Calculated properties

At the r2SCAN level, SiC (P63mc) (4H polytype, in compression along [0001], other stresses relaxed) shows a Young's modulus (at small strain) of 570 GPa.

At the PBEsol on HSE06 geometries level, the In vacancy paired with H in an interstitial position in IGZO (P2/m) (Ga and Zn ordered in rows, charge -1, spin 1/2, on the In site with 6 O at a mean 2.19 Å, about Cs symmetry, nucleus: O with 1 Zn at 2.02 Å and 2 In at 2.22 to 2.23 Å, with the most spin) shows an isotropic ¹⁷O hyperfine coupling a of -20.3 MHz, an axial ¹⁷O hyperfine coupling b (A∥ = a + 2b) of -81.0 MHz, a quadrupole coupling eQVzz/h of ¹⁷O of -8.07 MHz and a net spin on the atom (in its Voronoi cell) of 0.566 electrons.

At the PBEsol level, fcc Cu Σ9 (221)[1-10] symmetrical tilt grain boundary with In impurity (solute coverage of one atom per 0.77 nm²) (remark: only its sign in r2SCAN was checked against measurements) shows a Rice-Wang change in the work of separation per solute atom (negative if embrittling) (solute left where the cleavage finds it) of -0.79 eV.

At the r2SCAN+rVV10 level, the etch step *RuO2F + *F → RuO2F2(g) (the Ru is an adatom, and takes F from the terrace) on Ru(0001) with 1.0 F per nm² on its terrace (1.01 nm² cell) shows a Ru-F distance at the transition state (a bond that the reaction forms) of 2.67 Å, a Ru-F distance at the transition state (a bond that the reaction breaks, shortest of 3) of 2.62 Å, a Ru-F distance at the transition state (a bond that the reaction breaks, longest of 3) of 4.51 Å and a lower bound on the transition state's imaginary frequency of 102 cm-1.

At the transition-state theory on r2SCAN+rVV10 level, MoO2Cl2 adsorbed on a full inhibitor layer of hexamethyldisilazane (bound by SiMe3(NHSiMe3) → Si2C6H18N* + ½ H2; 1.7 per nm²), less one molecule per cell, on clean TiN (100) facet (supercell area 1.78 nm², p_gas = 10 Pa) (remark: not checked against measurements; its electronic state is in doubt; with estimated vibrations) shows a log10 of the equilibrium fractional coverage by the intact molecule, ignoring reactions (400 °C) of 0.0.

According to r2SCAN, titanium disilicide (Fddd) (C54 structure, axes b < a < c, in compression along [010], other stresses relaxed) has a volume change (at 12% compressive strain) of -7.2 %.

At the PBEsol + a wind-force scattering model level, the exchange of a host Au atom with a neighboring Au vacancy in Au-Al compound AuAl (P2₁/m) (atom moves 3.1 Å from the 2e gold site (shortest contact 2.61 Å, with Al) to the 2e gold site (shortest contact 2.59 Å, with Al), a shift of (-0.12, 0, -0.48) in direct coordinates, unit cell with β = 92°) (remark: the same calculation in r2SCAN missed its lab check) shows an electron-wind coefficient K, the wind's effective charge times the resistivity (negative if pushed along the electron flow) (current along the jump) of -57 μΩ cm.

At the transition-state theory on optB88-vdW//r2SCAN+rVV10 level, the reaction O-H* + Si2H6 → O-SiH3* + SiH4 on amorphous Al2O3 with 7.2 OH per nm² (1.11 nm² cell, gas at 10 Pa) (remark: not checked against measurements; one patch of a glass that a learned potential made; other bonds change too; the slab has a lower form) shows a Arrhenius activation energy of desorption of the gaseous product (250 °C) of 0.23 eV and a log10 of the rate constant of desorption of the gaseous product in s⁻¹ (250 °C) of 11.4.

According to r2SCAN + transition-state theory, O vacancy in amorphous In–Ga–Zn–O with a cation ratio In:Ga:Zn of 1:2:1 (structure 5, 171 atoms per cell) (remark: a learned potential made the glass; not checked against measurements; corrected for the glass's own relaxation) has a log10 of the defect's diffusivity in cm²/s (at 100 °C, Fermi level at the conduction band minimum, with trapping at charge 0) of -23.0, a log10 of the defect's diffusivity in cm²/s (at 200 °C, Fermi level at the conduction band minimum, with trapping at charge 0) of -18.4, a log10 of the defect's diffusivity in cm²/s (at 300 °C, Fermi level at the conduction band minimum, with trapping at charge 0) of -15.4 and a log10 of the defect's diffusivity in cm²/s (at 400 °C, Fermi level at the conduction band minimum, with trapping at charge 0) of -13.3.

At the LAK + Landauer transport level, sulfur substituted for nickel at the (110) twin boundary in MnP-structured NiSi (2.94 solutes per nm² of boundary) (remark: the same calculation in r2SCAN missed its lab check on pure metals' clean boundaries; may not be converged) shows a specific resistance added to the clean boundary's of 0.77 fΩ m², a specific resistance of 1.95 fΩ m², a mean electron reflection probability of 54.0 % and a Landauer conductance per area of 0.2762 ×10¹⁵ S/m².

At the PBEsol level, ZrO₂ with the monoclinic P21/c structure and 25% cationic substitution by Ti (cell and ions relaxed to zero stress, single Zr₂₄Ti₈O₆₄ SQS cell) (remark: not checked against measurements) shows a shortest edge of the pseudocubic cell of 5.046 Å, a middle edge of the pseudocubic cell of 5.134 Å and a longest edge of the pseudocubic cell of 5.250 Å.

At the r2SCAN+rVV10 level, wz-AlN with a cation-site Sc concentration of 16.7% ((0001)-oriented film at +2% epitaxial strain, biaxial, one Al₄₀Sc₈N₄₈ special quasirandom structure, uniform switching through the hexagonal layered (h-BN-type) phase) (remark: this method missed its lab check; real films switch at far lower fields) shows an intrinsic coercive field from the path's steepest slope (forward) of 21.5 MV/cm and an intrinsic coercive field from the path's steepest slope (backward) of 21.5 MV/cm.